DFT results

crystal, space group, system, functional, remark, calculated VBM–CBM gap [eV], measured
orthorhombic NiSnSb(110) surface, Pmn21, film 8.7 angstroms in thickness, HSE, -, 0.0, -
orthorhombic MgZn2S3(010) surface, Imm2, film 11.6 angstroms in thickness, WC, -, 2.5, -
cubic Mn2CoZn, F-43m, -, GGA-PBEsol, doubtful, 0.0, -
TiVO4, Pmma, "(110) surface, 5.3 Å film", HSE, doubtful, 1.4, -
monoclinic TaNbCl6Br2, C2, -, RS-DDH, -, 2.8, -
tetragonal La2O(110) surface, P4/mmm, film 5.1 angstroms in thickness, HISS, -, 0.0, -
elemental gallium (Ga), -, "(010) film, thickness ~12 Å, Al replacing the outermost Ga atoms", vdW-DF-cx, -, 0.0, -
cubic MgZrRhIn(110) surface, F-43m, film 7.0 angstroms in thickness, HSE, -, 0.0, -
rhombohedral TeSe2, R-3m, "sheet, 3 ML", HISS, -, 0.8, -
KAgSe, P4/nmm, -, GGA-PBEsol, -, 0.4, -
tetragonal Ca2YZn3, P4/mmm, -, r²SCAN+SOC, -, 0.0, -
tetragonal TiPt3(100) surface, I4/mmm, film 9.7 angstroms in thickness, HISS, -, 0.0, -
orthorhombic Ag2GeTe3(010) surface, Cmc21, film 7.6 angstroms in thickness, HSE, -, 1.4, "bulk Ag2GeTe3 (phase not stated): band gap 0.25 eV (thermal gap, transport)"
SrCaPd2O6, Amm2, -, HSE, -, 2.2, -
cubic TaNi2Ga, Fm-3m, -, DFT-LDA, -, 0.0, -
orthorhombic CrIr3(001) surface, Pmmn, film 9.3 angstroms in thickness, GGA-PBEsol, -, 0.0, -